Computed values

When the recoil ejection of Cl from the surface of pristine Cu(110) after an uptake of 11.2 Cl atoms nm⁻² (kick along the outward normal to the Cl atom, which has 2 Cl-Cu bonds to the surface and is outermost, 0.72 nm² cell at 0 K, one trajectory after a recoil of 4.817 eV) is calculated with r2SCAN molecular dynamics, the force pulling the Cl atom back toward the surface at 10.17 fs is 1.58 eV/Å, the force pulling the Cl atom back toward the surface at 21.81 fs is 1.79 eV/Å, the force pulling the Cl atom back toward the surface at 34.98 fs is 1.45 eV/Å, the force pulling the Cl atom back toward the surface at 49.89 fs is 1.11 eV/Å, the force pulling the Cl atom back toward the surface at 66.52 fs is 0.73 eV/Å and the force pulling the Cl atom back toward the surface at 84.66 fs is 0.24 eV/Å.